Calculations on the reaction Si(SiH3)(OH)2-SiH3 + OH⁻ (Si-Si cleavage, aqueous, Si cluster model) (no added explicit water, 1 mol L⁻¹ etchant, associative reaction path) with LC-ωPBE-D3(BJ)/SMD//B3LYP-D4 (remark: this method missed its lab check; with so few waters the separated reactants lie too high, so the etchant seems too reactive) yield a Gibbs energy of the product complex relative to the separated reactants (25 °C) of -141.1 kJ/mol. With PBEsol + Landauer transport, we obtain for Ag at the Σ11 (113)[1-10] symmetric tilt grain boundary in fcc Rh (substituting for Rh, 8.35 solute atoms per nm²) (remark: the same calculation in r2SCAN missed its lab check on pure metals' clean boundaries; may not be converged) a specific resistance added to the clean boundary's of 0.352 fΩ m², a specific resistance of 0.554 fΩ m², a mean electron reflection probability of 56.5 % and a Landauer conductance per area of 1.021 ×10¹⁵ S/m². Calculations on the reaction Sc(Me-amd)Cp2* → Sc(cyclo[CCHCHCHCH])(Me-amd)(Cp)* + H* on Al/Sc-terminated Al3Sc(111) precovered with 3.4 C2H5 per nm² (2.03 nm² cell, Me-amd: N,N'-dimethylacetamidinate) with RPBE//rev-vdW-DF2 yield an energy of the transition state relative to the gas-phase reactant of 2.69 eV. Calculations on an ordered monolayer of the phosphonic acid C10H6F17O3P (R-PO(OH)2 → RPO3H* + ½ H2, R = 1H,1H,2H,2H-perfluorodecyl) on clean RuAl(110) (2.28 molecules/nm², 2 per cell) with rev-vdW-DF2 (remark: this kind of calculation missed its lab check; r2SCAN+rVV10's magnetism here may be an artefact; such tilts were far too large) yield a mean tilt of the tails from the surface normal of 55 degrees. Calculations on a Zn atom (bonded to 4 O at 1.97 to 2.00 Å) in amorphous 5:1:3 indium-gallium-zinc oxide (non-defective cell, melt-quench realization 5) with HSE06 on r2SCAN geometries (remark: such values missed their lab check; a learned potential made the glass; the sign means little, as η is near 1) yield a quadrupole coupling C_Q of ⁶⁷Zn of -17.9 MHz. With LAK on r2SCAN geometries, we obtain for an O atom (bonded to 3 In and 1 Zn; 3.59 Å from the defect) at interstitial H (charge +1; as a hydroxyl; nearest metals Zn at 2.4 Å, Zn at 2.5 Å, In at 2.6 Å, Zn at 2.6 Å and Zn at 3.0 Å) in amorphous indium-zinc oxide (2:1 In:Zn) (remark: such values missed their lab check; a learned potential made the glass; the sign means little, as η is near 1) a quadrupole coupling C_Q of ¹⁷O of 1.35 MHz. With HSE06, we obtain for an N dangling bond (backed by three Ga) with added F near the interface of SiO2 on the polar faces of GaN (1.0 Å into the GaN from interface 2, the N face, (000-1), of GaN against SiO2) (remark: one site in one model; the passivant doesn't stay bonded at the defect; the defect moves or rebonds away from this site) a net spin moment (charge state -2) of 0.00 μB, a length of the F atom's shortest bond, to Si (charge state -2) of 1.789 Å and an intrinsic atomic orbital (IAO) charge of the F atom (charge state -2) of -0.50 e. With HSE06 on r2SCAN geometries, we obtain for an O atom (bonded to 2 In, 1 Ga and 1 Zn; to 1 In, 1 Ga and 1 Zn without the defect; 2.65 Å from the defect) at an O vacancy with one H 3.7 Å away (charge -1; as H on metal; the missing O was bonded to 1 In, 1 Ga and 2 Zn; the metals nearest to the vacant site are Ga at 1.2 Å, Ga at 1.7 Å, Ga at 2.8 Å, Zn at 3.0 Å and In at 3.3 Å) in a-InGaZnO4 (cooling rate 3 K/ps) (remark: such values missed their lab check; a learned potential made the glass; it may ionize in a larger cell; metals trap two of the electrons, and in HSE06 such forms are almost never as stable as charge +1) a quadrupole coupling C_Q of ¹⁷O of -3.08 MHz. With r2SCAN-D4//ωB97X-D3(BJ), we obtain for the gas-phase dissociative electron attachment e⁻ + Co(CO)(NO)(PMe3) → Co(NO)(PMe3)⁻ + CO (remark: not checked against measurements; a structure keeps a stray imaginary mode) a thermochemical threshold energy at 0 K of 1.65 eV. Calculations on an As_i center in ordered Ga0.25Al0.75P (P-43m) (ordered alloy) with r2SCAN with HSE06 band edges (remark: a lower state may be missing; a further charge may be stable) yield a lowest stable charge of -1 e. Calculations on vacancy-mediated migration of Hf in Ni2Si (Pnma) (at a Ni lattice site with a paired Ni vacancy, cell axes ordered b < a < c) with optB86b-vdW on r2SCAN geometries (remark: not checked against measurements; activation energies built on it missed their lab check) yield a migration barrier (along [100]) of 1.85 eV, a upper bound on the migration barrier (within the (001) plane) of 1.87 eV, a upper bound on the migration barrier (in all three dimensions) of 2.11 eV and a top of the highest hop in which the guest moves (above the lowest guest-vacancy pair) of 1.87 eV. With PBEsol on r2SCAN geometries, we obtain for substitutional beryllium on an tungsten site in a-W36Si14N50 (averaged over the different sites) (remark: not checked against measurements; a learned potential made the glass; other atoms move most in some hops; sites were chosen for an easy hop of the host's atom) a barrier to hop into a neighbouring W vacancy of 0.77 eV. Calculations on a C atom (in C8H11O2Si; bonded to H and 2 C; one of 5 alike) of the adsorbed product of the step Si-H* + SiPh(OMe)3 → Si-SiPh(OMe)2* + MeOH on Si(100)-(2×1):H with H–Si–Si–H dimers (adsorbed at a surface density of 0.85 × 10¹⁴ per cm²) with r2SCAN ΔSCF on r2SCAN+rVV10 geometries (remark: not checked against measurements; the product may have lower forms; less sure, as electrons probably drifted into a level that the hole pulls down) yield a core-level C 1s binding-energy shift (relative to C bonded to H and 2 C in gaseous SiPh(OMe)3, a mean over 2 such atoms) of -0.84 eV and a final-state (screening) part of the C 1s shift (relative to C bonded to H and 2 C in gaseous SiPh(OMe)3, a mean over 2 such atoms) of -1.19 eV. Calculations on the reaction Ni(tmeda)Cl2(g) + 6 [AlH(CH3)2]2(g) → NiAl3(s) + 7 Al(CH3)3(g) + 2 Al(CH3)2Cl(g) + CH3N(CH3)CH2CH2NCH2(g) + 13/2 H2(g) (tmeda: tetramethylethylenediamine) with ωB97M(2) with measured sublimation enthalpies and rev-vdW-DF2's formation energy of the solid (remark: the same calculation in ωB97M-V missed its lab check) yield a reaction enthalpy at 298 K of 2.13 eV. Calculations on the band of the antisymmetric W-C stretch of C bonded to O and three W (mixed with the skeletal bend at C bonded to O and three W; the lower in wavenumber of 2 such; one mode per cell) at the reacting site after the step Mo(CO)6 → Mo(CO)5* + CO* on clean W(110) (in-plane cell area of 1.1 nm²) with rev-vdW-DF2 (remark: not checked against measurements; the product may have lower forms) yield an infrared intensity (per cell, field normal to the surface) of 0.1 km/mol. With HSE06 on r2SCAN geometries, we obtain for an O atom (bonded to 1 In, 1 Ga and 2 Zn; 3.79 Å from the defect) at interstitial H (charge -1; as a hydroxyl; nearest metals Ga at 2.5 Å, Zn at 2.5 Å, Zn at 2.6 Å, Ga at 2.7 Å and In at 2.9 Å) in amorphous 1:3:2 indium-gallium-zinc oxide (remark: such values missed their lab check; a learned potential made the glass; metals trap two of the electrons, and in HSE06 such forms are almost never as stable as charge +1; includes a lasting rearrangement of the glass) a quadrupole coupling C_Q of ¹⁷O of -4.46 MHz. Calculations on substitutional Ti–V_Rh pair diffusion along the Σ3 (111)[1-10] symmetric tilt grain boundary in CsCl-type RhAl with r²SCAN (remark: not checked against measurements; not relaxed in its magnetic state) yield a segregation energy from the same defect in bulk RhAl (negative if bound) of -1.75 eV. Calculations on CO(ads) → C(ads) + O(ads) on HfN(100) with Hf/N termination with RPBE//rev-vdW-DF2 (remark: the barrier may be too low, as DFT didn't follow the whole path) yield an activation barrier from the adsorbed reactant of 1.23 eV and an energy of the transition state relative to the gas-phase reactant of 0.40 eV. Calculations on Cu on Si's site in 3C-SiC (F-43m) (3C polytype, charge -1, spin 1, about C3v symmetry, nucleus: C with 4 Si at 1.87 to 1.90 Å, 4.8 Å from the atom with the most spin, mean of 3 alike) with HSE06 yield a principal ¹³C hyperfine value (smallest in size) of 1.70 MHz, a principal ¹³C hyperfine value (middle in size) of 1.74 MHz, a principal ¹³C hyperfine value (largest in size) of 4.69 MHz and a core-polarization part of the isotropic ¹³C hyperfine coupling of -0.93 MHz. With harmonic transition-state theory on r2SCAN+rVV10//rev-vdW-DF2, we obtain for the HCl* → Cl* + H* elementary step on the (112) facet of tetragonal WSi2 (Si termination, 8.0 Cl/nm² precoverage) (in-plane cell area 1.24 nm²) (remark: the same calculation in rev-vdW-DF2 missed its lab check on clean surfaces' barriers; the surface itself rearranges; the layer rearranges into a lower form than its reference; the layer has a lower arrangement that the search missed; counts from the reactant's rearranged layer; may include a further rebuilding of the surface) a log10 of the forward rate constant in s⁻¹ (200 °C) of 5.7, a log10 of the forward rate constant in s⁻¹ (300 °C) of 6.6 and a log10 of the forward rate constant in s⁻¹ (400 °C) of 7.3. Calculations on Zr substituting for B at the (111) coherent twin boundary in BAs (F-43m) (rotational twin, charge state +1) with HSE06 on r2SCAN geometries (VASP) (remark: not checked against measurements; uncertain by about 0.005 eV from the potential step across the fault) yield a segregation energy (on the site nearest the fault plane, negative if bound, from the side of the polar fault on which the guest's energy is lower) of 0.215 eV and a segregation energy (on the lowest site near the fault, negative if bound, from the side of the polar fault on which the guest's energy is lower) of -0.075 eV. With HSE06, we obtain for Hf on Si's site next to Si on N's site in beta-Si3N4 (P63/m) (in its lowest form at each charge) (remark: the pair may not be bound; not checked against measurements) a lowest principal value of the elastic dipole (positive if it expands the crystal) (charge -1, Fermi level at the valence band top) of 13.2 eV, a middle principal value of the elastic dipole (positive if it expands the crystal) (charge -1, Fermi level at the valence band top) of 19.4 eV and a highest principal value of the elastic dipole (positive if it expands the crystal) (charge -1, Fermi level at the valence band top) of 35.2 eV. Calculations on HfI4 on Si-terminated HfSi(210) (b < c < a setting) with r2SCAN+rVV10//rev-vdW-DF2 (remark: the same calculation in rev-vdW-DF2 missed its lab check on binding energies) yield a harmonic free energy of adsorption at 10 Pa (200 °C) of -2.14 eV, a harmonic free energy of adsorption at 10 Pa (300 °C) of -1.86 eV and a harmonic free energy of adsorption at 10 Pa (400 °C) of -1.58 eV. Calculations on an ordered monolayer of the carboxylic acid C3H6O2 (R-COOH → RCOO* + ½ H2, R = ethyl) on bare Ni(111) (5.5 molecules per nm², 2 per cell) with r2SCAN+rVV10 on rev-vdW-DF2 geometries (remark: not checked against measurements; uncertain by about 0.2 μB) yield a change in the ferromagnetic slab's spin moment on coating of 0.0 μB per molecule.